{"compound": "WVS3Se", "space_group": "P3m1", "system": "neutral V vacancy, 24-atom cell, from the pure elements", "method": "SevenNet-l3i5 (machine-learned potential)", "remark": "doubtful: it includes the strain energy of another functional's geometry", "formation energy [eV]": 4.66}
{"compound": "MgZn3O4", "space_group": "No. 38", "system": "neutral Zn vacancy defect (Vac_Zn) (site 2 of 2), relative to the pure elements, supercell of 32 atoms", "method": "PBEsol", "formation energy [eV]": 5.66}
{"compound": "In2Al3P5", "space_group": "Cm", "system": "neutral Al vacancy (site 1 of 2), 30-atom cell, from the pure elements", "method": "LDA", "remark": "doubtful: it includes the strain energy of another functional's geometry", "formation energy [eV]": 5.17}
{"compound": "Sc3InN4", "space_group": "No. 139", "system": "neutral Sc vacancy defect (Vac_Sc) (site 1 of 2), relative to the pure elements, supercell of 32 atoms", "method": "PBEsol", "formation energy [eV]": 9.26}
{"compound": "SrSnS3", "space_group": "No. 62", "system": "neutral Sn antisite on the S site (Sn_S) (next to 1 Sn), relative to the pure elements, supercell of 40 atoms", "method": "PET-OMAD-S+D3(BJ) (machine-learned potential)", "formation energy [eV]": 3.79}
{"compound": "BiSb3STe5", "space_group": "No. 8", "system": "neutral Te vacancy defect (Vac_Te) (site 3 of 5), relative to the pure elements, supercell of 30 atoms", "method": "PET-OMat-S+D3(BJ) (machine-learned potential)", "formation energy [eV]": 1.32}
{"compound": "Ag2AlGaSe4", "space_group": "I-4", "system": "neutral Se vacancy, 40-atom cell, from the pure elements", "method": "PBE", "formation energy [eV]": 2.65}
{"compound": "Ru4GeSi3", "space_group": "No. 146", "system": "neutral Ge vacancy defect (Vac_Ge), relative to the pure elements, supercell of 32 atoms", "method": "PBE", "remark": "doubtful: it includes the strain energy of another functional's geometry", "formation energy [eV]": 1.87}
{"compound": "K3ClI2", "space_group": "No. 12", "system": "neutral O interstitial (O_i), biaxial ε∥ = +2.4%, (11-20) plane in the ordered lattice's basis, cell size 24 atoms, μi at pure-element values", "method": "PBEsol", "formation energy [eV]": 0.45}
{"compound": "Ga4AlP4As", "space_group": "Cm", "system": "neutral Ga vacancy (site 3 of 4), 30-atom cell, from the pure elements", "method": "PBEsol+D3(BJ)", "remark": "doubtful: it includes the strain energy of another functional's geometry", "formation energy [eV]": 4.69}
{"compound": "Ni", "space_group": "Fm-3m", "system": "neutral N interstitial, 27-atom cell, from the pure elements", "method": "PBE", "formation energy [eV]": 0.89}
{"compound": "NaCrSSe", "space_group": "No. 160", "system": "neutral S vacancy defect (Vac_S), relative to the pure elements, supercell of 28 atoms", "method": "PBE", "formation energy [eV]": 3.09}
{"compound": "sulvanite-type Cu3TaSe4", "space_group": "P-43m", "system": "neutral Cu vacancy, 32-atom cell, from the pure elements", "method": "MACE-MPA-0 (machine-learned potential)", "formation energy [eV]": 0.70}
{"compound": "GeSi3O8", "space_group": "No. 12", "system": "neutral Si vacancy defect (Vac_Si) (site 2 of 2), relative to the pure elements, supercell of 36 atoms", "method": "PBE", "formation energy [eV]": 13.65}
{"compound": "Al5P4As", "space_group": "No. 8", "system": "neutral Al vacancy defect (Vac_Al) (next to 1 As and 3 P), relative to the pure elements, supercell of 30 atoms", "method": "r2SCAN", "formation energy [eV]": 5.22}
{"compound": "SrPtSi", "space_group": "No. 198", "system": "neutral Si vacancy defect (Vac_Si), relative to the pure elements, supercell of 24 atoms", "method": "WC", "remark": "doubtful: it includes the strain energy of another functional's geometry", "formation energy [eV]": 3.38}